DFT results

When Mo(111) with adsorbed Al(CH3)2I is calculated with optB88-vdW//rev-vdW-DF2 (remark: the same calculation in rev-vdW-DF2 missed its lab check on binding energies; some starts fell apart, so it may be short-lived), the adsorption free energy in the harmonic approximation at 200 °C and 10 Pa is -1.94 eV, the adsorption free energy in the harmonic approximation at 300 °C and 10 Pa is -1.64 eV and the adsorption free energy in the harmonic approximation at 400 °C and 10 Pa is -1.35 eV.

We ran rev-vdW-DF2 on the CH(CH2CH3)CH2CH2CH2CH2CH2 ring adsorbed on Ru(10-11) (remark: this method missed its lab check on binding energies) and found that its adsorption free energy in the harmonic approximation at 200 °C and 10 Pa is 0.22 eV, its adsorption free energy in the harmonic approximation at 300 °C and 10 Pa is 0.47 eV and its adsorption free energy in the harmonic approximation at 400 °C and 10 Pa is 0.73 eV.